Compound & Symmetry & Theory & Remark & Enthalpy of formation [eV/atom] \\
\hline
VNi$_{5}$ & C2/m & LDA & doubtful: it includes the strain energy of another functional's geometry & -0.19 \\
Ca$_{5}$Mg$_{3}$C$_{16}$ & Fmmm & LDA & doubtful: it includes the strain energy of another functional's geometry & 0.32 \\
Hf5Sb4 & I4/m & MS1 & doubtful: it includes the strain energy of another functional's geometry & -0.44 \\
Cd$_{2}$Zn$_{3}$S$_{2}$Se$_{3}$ & Imm2 & r2SCAN+SOC & doubtful: it includes the strain energy of another functional's geometry & -0.84 \\
SrLaIr$_{2}$Ge$_{4}$ & Amm2 & r²SCAN & - & -0.77 \\
V$_{2}$NiCu & P4/mmm & GGA-PBEsol & - & -0.05 \\
SrPt$_{2}$ZnGe & I$\bar{4}$m2 & r2SCAN+SOC & doubtful: it includes the strain energy of another functional's geometry & -0.74 \\
Nb$_{2}$MoZn & P4/mmm & optB86b-vdW & doubtful: it includes the strain energy of another functional's geometry & -0.07 \\
KNaPdSe$_{2}$ & Cmc2$_{1}$ & r²SCAN & doubtful: it includes the strain energy of another functional's geometry & -1.00 \\
Sc4Au2CuGa & R-3m & PET-OMat-S (machine-learned potential) & - & -0.63 \\
HgZn$_{2}$SSe$_{2}$ & Cm & PET-MAD-S 1.6 (machine-learned potential) & - & -0.68 \\
Sc$_{3}$VIr$_{12}$ & Im$\bar{3}$m & PET-OMat-S (machine-learned potential) & - & -0.58 \\